## WNaF7 in #8
r²SCAN results
net moment: 0.00 μB/atom

## CaRu2O6 in Imm2
r²SCAN+rVV10 results
energy of formation: -1.56 eV/atom